DFT results

- CaAg2Se2 [P-3m1]: LDA heat of formation -0.84 eV per atom
- MgScPdIn [F-43m]: r²SCAN heat of formation -0.59 eV per atom
- V2AgGa [P4/mmm]: r2SCAN+SOC heat of formation 0.06 eV per atom
- Zr2VC [P-6m2]: SevenNet-0 (machine-learned potential) heat of formation -0.32 eV per atom
- Pb6Se4S [C2]: PET-OMat-S (machine-learned potential) heat of formation -0.42 eV per atom
- Cu2AgZn [P4mm]: GGA-PBEsol heat of formation -0.01 eV per atom
- PbCd2Hg2Se5 [I-4m2]: r²SCAN heat of formation -0.48 eV per atom
- Cs3TaSe2Po2 [Fmm2]: GGA-PBEsol heat of formation -0.83 eV per atom
- In4P3Sb [I-42m]: PET-OMat-S (machine-learned potential) heat of formation -0.17 eV per atom
- TiSnS3Se [Cm]: optB86b-vdW (remark: doubtful: it includes the strain energy of another functional's geometry) heat of formation -0.88 eV per atom
- Hf2CoSn3 [Cmmm]: GGA-PBEsol heat of formation -0.09 eV per atom
- CaIn4Zn2 [I4/mmm]: r²SCAN heat of formation -0.19 eV per atom
- CuAl2PS2 [I-4m2]: LAK (remark: doubtful: it includes the strain energy of another functional's geometry) heat of formation -0.93 eV per atom
- SrMoF6 [R-3]: r²SCAN (remark: doubtful: the run may have ended in a false, metastable or unconverged electronic or spin state) heat of formation -3.26 eV per atom
- YScN2 [Cmmm]: GGA-PBEsol heat of formation -1.89 eV per atom
- BaHfS3 [C2/m]: HSE06 heat of formation -2.01 eV per atom
- CuNi3In4 [Im-3m]: r²SCAN heat of formation -0.06 eV per atom
- TaW2S2Se4 [P3m1]: PET-OMat-S (machine-learned potential) (remark: doubtful: it includes the strain energy of another functional's geometry) heat of formation -0.52 eV per atom
- LiSr2NSe [P4/mmm]: PET-OMAD-S (machine-learned potential) heat of formation -1.17 eV per atom
- Ga3AlN2Sb2 [R3m]: r²SCAN heat of formation -0.13 eV per atom
- Pb2SiGe3 [P3m1]: rev-vdW-DF2 (remark: doubtful: it includes the strain energy of another functional's geometry) heat of formation 0.29 eV per atom
- Cd2Hg2SSeTe2 [Amm2]: HSE06 heat of formation -0.44 eV per atom
- Sn3H12GaN [R3m]: rVV10 heat of formation 0.25 eV per atom
- Fr2RbK3H6 [Cm]: r2SCAN+D3(BJ)-ATM+SOC heat of formation -0.27 eV per atom
- Ta3W2Cu [P4/mmm]: HSE06 heat of formation 0.02 eV per atom
- In2Ga2S2TeSe [Pm]: LDA heat of formation -0.49 eV per atom
- Sb2SeSTe [Cc]: r²SCAN heat of formation -0.18 eV per atom
- Ag4Si [Cmmm]: r2SCAN+SOC heat of formation 0.16 eV per atom
- AuAg3 [P-6m2]: GGA-PBEsol heat of formation -0.01 eV per atom
- K2AuI [Fm-3m]: WC (remark: doubtful: it includes the strain energy of another functional's geometry) heat of formation -0.81 eV per atom
- Ba3Ti2Te6 [I4/mmm]: MS-B86bl (remark: doubtful: it includes the strain energy of another functional's geometry) heat of formation -1.22 eV per atom
- V8Pd [I4/mmm]: MACE-MPA-0 (machine-learned potential) heat of formation -0.07 eV per atom